Computed values

polar orthorhombic (Pca21) ZrO2 with Y on 6.25% of the cation sites and compensating vacancies on 1.56% of the O sites, (111) film at +2% biaxial strain, one quasi-random Zr30Y2O63 cell, single domain, axis 1 the long one and 3 along the polarization as counted from fluorite by r2SCAN+rVV10 (remark: not checked against measurements) => elastic modulus C44 74 GPa, elastic modulus C55 53 GPa, elastic modulus C66 89 GPa
5-atom cobalt nucleus on the clean RuO<sub>2</sub>(110) surface, lowest flat-lying form by PBEsol (remark: the slab's magnetism may be an artefact) => minimum intra-cluster Co-Co bond length 2.27 angstrom, shortest bond length to surface O 1.84 angstrom, net Bader charge of the cluster 2.34 e, Σm_Hirshfeld over the cluster atoms (spin only) 9.9 μ_B, cluster–support adhesion energy, E<sub>adh</sub> (gas-phase cluster fixed in the adsorbed geometry as reference, positive for binding) 11.01 eV
amorphous HfO2 with 6.7 OH per nm², reaction C3H9Si* + H2O → C3H10OSi + H* at a full inhibitor layer of chlorotrimethylsilane (bound by SiMe3Cl + H* → SiC3H9* + HCl; 2.5 per nm²), 1.19 nm² cell, gas at 10 Pa by transition-state theory on optB88-vdW//r2SCAN+rVV10 (remark: r2SCAN+rVV10 missed its lab check on layers' densities and losses; one patch of a glass that a learned potential made; with estimated vibrations) => log10 of the net turnover frequency in s⁻¹ at 150 °C, neglecting competing reactions -13.8, log10 of the net turnover frequency in s⁻¹ at 250 °C, neglecting competing reactions -11.1, log10 of the net turnover frequency in s⁻¹ at 350 °C, neglecting competing reactions -9.3, log10 of the net turnover frequency in s⁻¹ at 450 °C, neglecting competing reactions -7.9
intermediate in the gas-phase ligand metathesis MoOF<sub>4</sub> + AlI<sub>3</sub> → MoOF<sub>3</sub>I + AlFI<sub>2</sub>, singlet, with both the old and the new bonds, off the path by ωB97M-V//ωB97X-D3(BJ) (remark: not checked against measurements) => enthalpy minus the summed enthalpies of the isolated reactants, all at 298 K -85.0 kJ/mol
conversion of adsorbed CH<sub>3</sub>CHC(O)CHCHCHCH and adsorbed oxygen into adsorbed CH<sub>3</sub>CHC(O)CHCHCHC and adsorbed OH on Rh(111) by harmonic transition-state theory on RPBE//rev-vdW-DF2 => log10(k<sub>f</sub>/s⁻¹) at 200 °C, per site at unit coverages 0.7, log10(k<sub>f</sub>/s⁻¹) at 300 °C, per site at unit coverages 3.0, log10(k<sub>f</sub>/s⁻¹) at 400 °C, per site at unit coverages 4.6, common logarithm of the rate constant of the back reaction in s⁻¹ per site, at 300 °C and unit coverages 4.1
4H-silicon carbide, Y-on-C substitution (Y<sub>C</sub>), 4H polytype, quasi-cubic (k) C site, charge +2, 1 unpaired electron, Y relaxed off the site, no free-carrier scattering, 1e20 defects/cm³, averaged over directions by r2SCAN + T-matrix and Boltzmann transport (remark: this method missed its lab check on dopants that give free carriers; the defect's scattering is probably a little low; leaves out scattering by the defect's spin or reorientation) => phonon thermal conductivity degradation (T = 300 K) 74 %, 300 K thermal resistivity rise due to defects 6.6 m K/kW
Σ51 (117)[1-10] symmetric tilt grain boundary in diamond-cubic Si by HSE06 (remark: from thin grains and few k-points, so it can be tenths of an eV off; may depend on the cell's size) => calculated electronic band gap 1.43 eV, energy of the highest occupied state relative to the bulk valence-band top -0.20 eV, E<sub>LUL</sub> − E<sub>CBM</sub>,bulk 0.10 eV
the gas-phase ion-pair formation e⁻ + BMe2(OH2) → BMe(OH2)⁺ + CH3⁻ + e⁻ by PBE0-D3(BJ)//ωB97X-D3(BJ) (remark: not checked against measurements) => 0 K thermochemical threshold energy 9.68 eV
Be and Sn co-doped wurtzite AlN (12.5% and 12.5% of cation sites, respectively), stress-free, one quasi-random Al36Be6Sn6N48 cell by HSE06 => static dielectric constant perpendicular to c at fixed strain 9.00, static dielectric constant parallel to c at constant strain, ε<sub>∥</sub>^S 10.55
manganese at the (11-22)[1-100] symmetric tilt grain boundary in hcp ruthenium, most stable site, one solute atom per 0.95 nm² by r2SCAN => distance from the Mn solute to the nearest Ru atom 2.62 angstrom, Bader charge on the Mn solute atom 0.72 e, Hirshfeld magnetic moment of the Mn solute 3.36 μ_B, Voronoi volume of the Mn solute 14.4 Å3
a-Si<sub>3</sub>N<sub>4</sub> surface bearing 4.3 NH<sub>2</sub> groups and 4.3 NH groups per nm², reaction N-H* + HfCl4 → N-HfCl3* + HCl at a full inhibitor layer of benzoic acid (bound by PhCOOH + NH2* → C7H5O2* + NH3; 4.3 per nm²), 1.16 nm² cell by ωB97M-V//r2SCAN+rVV10 (remark: not checked against measurements; from a constrained structure, not a true saddle; its edge-sharing tetrahedra may be unusually reactive; one patch of a glass that a learned potential made; the slab has a lower form) => TS energy relative to separated reactants 2.54 eV, ΔE‡ (from the adsorbed state) 3.03 eV, change in transition-state energy due to the inhibitor (inhibited − uninhibited, most favorable site on each) 3.87 eV
C (Fd-3m), interstitial C next to interstitial C, charge +1, spin 1/2, about C2h symmetry, nucleus: C with 4 C at 1.33 to 1.54 Å, 1.33 Å from the atom with the most spin, mean of 4 alike by PBEsol on HSE06 geometries (remark: not a gapped ground state in this method) => carbon-13 contact hyperfine coupling -5.58 MHz, ¹³C anisotropic hyperfine parameter b (A∥ = a + 2b) -1.46 MHz, site spin magnetisation (Voronoi-cell integration) 0.011 electrons
6-atom gold nucleus on the clean TaC(100) surface, lowest form found, unreacted with the surface by r2SCAN+rVV10 (remark: this method missed its lab check; a larger cell may hold a lower, longer shape) => average adatom–adatom binding energy per atom of the cluster, isolated-adatom reference (positive = attractive) 0.37 eV, dissociation energy for loss of one atom as an isolated adatom 0.66 eV, energy per atom above the bulk-metal reference 0.53 eV, cohesive energy per atom of the adsorbed cluster, including its bonding to the surface, vs. free atoms (positive = bound) 3.28 eV, energy cost of dividing into two surface-bound clusters with 4 and 2 atoms 0.83 eV, energy cost of dividing into two surface-bound clusters with 3 and 3 atoms 1.13 eV
h-BN (P63/mmc), Ir on B's site by r2SCAN+rVV10 with HSE06 band edges (remark: spin-orbit coupling matters here, and is left out; less sure for a partly filled d or f shell; an unsure finite-size correction; the host's gap may be too narrow) => (+2/+1) charge transition level above the VBM 0.43 eV, (+2/+1) charge transition level below the CBM 5.08 eV
monoclinic β-Ga<sub>2</sub>O<sub>3</sub> (C2/m) with 1.67% of the Ga atoms replaced by Si (6.3×10²⁰ cm⁻³), periodic array of neutral dopants, site beside 4 O, at the undoped r2SCAN lattice, no spin-orbit coupling by TASK on r2SCAN geometries (remark: not checked against measurements) => carrier group velocity at the Fermi surface divided by that of the pristine host band, corrected for the array's zone folding 1, unfolded spectral weight at the Fermi level 99 %, relative Si weight in the band's Fermi-surface states 0.3 %, pre-doping band weight on the replaced atom at E<sub>F</sub> 0.9 %
a-In–Ga–Zn–O with cation ratio In:Ga:Zn = 4:2:3, In atom (bonded to 6 O at 2.11 to 2.41 Å), defect-free, quenched sample 6 by HSE06 on r2SCAN geometries (remark: such values missed their lab check, which had only other elements; a learned potential made the glass) => C_Q (e²qQ/h) of ¹¹⁵In 229 MHz